Computed values

According to DFT-PBEsol, the neutral Zr vacancy (V_Zr) in scheelite-type zirconium germanate (calculated in a cell of 24 atoms) (remark: doubtful: the moment doesn't fit the electron count, so bands are partly filled on this k-mesh) has a calculated maximum gap around the Fermi energy of 3.263 eV and a calculated energy gap between occupied and unoccupied states of 0.000 eV.